compound & symmetry & system & functional & calculated band gap [eV] \\
\hline
GaAl2Te3 & C2/m & sheet, 2 layers & r2SCAN+rVV10 & 1.9 \\
Ti$_{2}$FeAl$_{3}$(10$\bar{1}$0) surface & No. 194 & d$_{slab}$ = 8.7 Å & HSE06 & 0.0 \\